ZnMg₃F₈ in Immm by r²SCAN => relative permittivity ε_r (electronic contribution, averaged over directions) 2.057, polarization-averaged long-wavelength refractive index 1.434
AuAg4In3 in P-6m2, Cd substituting for In (next to 12 In), 1 in 12 by PBE+D4 (remark: doubtful: it includes the strain energy of another functional's geometry) => substitutional energy -0.03 eV
Al₅P₄As in R3m by LAK => CBM effective mass 0.35 m_e
WTa₂Hf₂C₅ in Imm2 by PBEsol => average distance between Hf and its 6 nearest neighbours 2.255 Å